DFT results

PBEsol run on In2Ga3Sb3As2 (space group R3m) finished: elastic stiffness constant C44 = 24.51 GPa, Poisson's ratio from the Hill-averaged bulk and shear moduli = 0.280, theoretical Vickers hardness (Hv, empirical model) = 4.034 GPa, vL (polycrystal) = 3.964 km/s, isotropic aggregate VS = 2.191 km/s, elastic-constant Debye temperature TD = 238.1 K
HSE06 run on Ga₆P₂AsSb₃ (space group No. 156) finished: mean atomic volume = 24.9 Å^3/atom
PBEsol run on Ba₂SiGeO₆ (space group No. 4) (remark: without LO-TO splitting) finished: top zone-centre optical mode = 984 1/cm
LDA run on Ag-Au-Al compound Ag₂Au₂Al (space group No. 12) finished: calculated band gap = 0.00 eV
OFR2 run on NbNiSn (space group F-43m), at 3 GPa finished: mean atomic volume = 17.2 Å^3/atom
PBEsol run on Cs₂PdH₃Cl (space group No. 38) finished: formation enthalpy = -0.65 eV per atom
optPBE-vdW run on C₂HgN₂S₂ (space group No. 12), at 2 GPa finished: calculated band gap = 2.05 eV
optB88-vdW run on Mo₃N (molybdenum nitride) (space group No. 187) finished: mean atomic volume = 13.3 Å^3/atom
vdW-DF2 run on PdSe (palladium selenide) (space group No. 131), at 6 GPa finished: mean density of states in a window of roughly ±0.2 eV centred on EF = 0.501 states/eV per atom, average Fermi velocity = 2.497 10⁵ m/s
PBEsol run on KAlS₃ (potassium aluminum sulfide) (space group No. 36) finished: electron band mass = 0.41 m_e
HSE06 run on Cd₄MgS₅ (cadmium magnesium sulfide) (space group No. 160) finished: calculated minimum direct band gap = 2.362 eV
PBEsol run on Ga4NP2Sb (space group P3m1), +1% uniaxial strain along [1-100] (remark: without LO-TO splitting) finished: top zone-centre optical mode = 588 1/cm
WC run on Ba₂FeAgO₆ (barium iron silver oxide) (space group No. 225) (remark: not the ground state) finished: mean density of states in a window of roughly ±0.2 eV centred on EF = 0.688 states/eV per atom, spin polarization near EF = -52.46 %, highest spin magnetic moment among all atomic sites = 2.440 μ_B
r2SCAN run on ScAl₃GeO₈ (space group No. 8) finished: electron band mass = 0.74 m_e
HSE06 run on orthorhombic tridymite (SiO₂) (space group No. 20), at 1.5 GPa finished: calculated band gap = 7.58 eV; vs measured: SiO2 (α-quartz, P3121) at ambient pressure: band gap = 8.9 eV
r2SCAN run on AlNbO₄ (aluminum niobium oxide) (space group No. 13), +2% (100) biaxial strain, out-of-plane dimension fixed finished: low-frequency dielectric constant = 25.4; vs measured: unstrained AlNbO4 (C2/m): static permittivity = 12 (ceramic, at microwave frequency)
optB88-vdW run on Al₃BN₂P₂ (space group No. 115), +2.4% isotropic strain within the (001) plane finished: minimum optical phonon frequency ω_min at the Γ point (imaginary modes negative) = 181.2 1/cm
PET-MAD-S 1.6 (machine-learned potential) run on Sn₅C₄Ge (space group No. 82) (remark: without LO-TO splitting) finished: top zone-centre optical mode = 582 1/cm
rVV10 run on Sn₂O₃ (tin oxide) (space group No. 148) finished: calculated minimum direct band gap = 2.652 eV
HSE06 run on Sr₂Fe₂OSe₂F₂ (space group No. 139), at 12 GPa (remark: doubtful) finished: calculated band gap = 1.08 eV
r2SCAN run on BaAuSn (space group P63/mmc) finished: minimum optical phonon frequency ω_min at the Γ point (imaginary modes negative) = 37.93 1/cm
r2SCAN run on Na₂MgSnSe₄ (sodium magnesium tin selenide) (space group No. 82) finished: low-frequency dielectric constant = 7.5
r2SCAN run on Zr₂TiCo₆Ge₃ (zirconium titanium cobalt germanide) (space group No. 71) finished: mean density of states in a window of roughly ±0.4 eV centred on EF = 0.217 states/eV per atom, spin polarization near EF = 83.78 %, largest normal-mode wavenumber at the simulation cell's Brillouin-zone center = 277.5 1/cm, highest spin magnetic moment among all atomic sites = 1.206 μ_B, formation energy referenced to the Fm3̄m phases of TiCo₂Ge and ZrCo₂Ge = 7.692 meV/atom
r2SCAN run on NaGeO₆I (space group No. 149), -1% isotropic strain within the (0001) plane finished: mean atomic volume = 12.3 Å^3/atom